First-principles data

Task: estimate the LDA result for V substituting for Ta in ZrTaS2Te2 [P3m1] (1 in 4).
Answer: electronic DOS in a window of about ±0.4 eV centered on the Fermi energy 0.476 states/eV per atom, electron spin polarization in an energy window around E_F 9.30 %, M_tot per cell 2.655 Bohr magnetons and largest single-site spin moment (m_max) 1.782 Bohr magnetons